DFT results

Be1 Cd1 Hg1 S3 (space group Imm2); PBEsol; hole mass (harmonic mean over directions) 0.288 m_e; median energy of the optical transitions 5.240 eV
In4Al3P2As5 (space group R3m); PBEsol; hole mass (harmonic mean over directions) 0.134 m_e
As1 I1 O1 (space group P-1); AK13 (remark: doubtful); hole mass (harmonic mean over directions) 1.585 m_e
Cr1 O8 Rb1 S2 (space group P-3); r2SCAN (remark: doubtful); hole mass (harmonic mean over directions) 7.821 m_e
Br1 In1 Se1 (space group P63mc); r2SCAN+D3(BJ); hole mass (harmonic mean over directions) 0.599 m_e
Mo2 S6 W1, nanosheet, biaxial strain ε∥ = +1.5%; GFN1-xTB (tight binding); hole mass (harmonic mean over directions) 1.146 m_e; energy relative to the unstrained cell 4.877 meV/atom; mean in-plane stress, positive in tension 1.662 N/m
Mg2 S1 Se4 Zn3 (space group R3m); r2SCAN; hole mass (harmonic mean over directions) 0.435 m_e
O3 Sr1 Ti1 (space group I4/m), (001) plane strained biaxially by +2%; PBEsol; hole mass (harmonic mean over directions) 2.335 m_e; energy relative to the unstrained cell 3.160 meV/atom; mean in-plane stress, positive in tension 1.829 GPa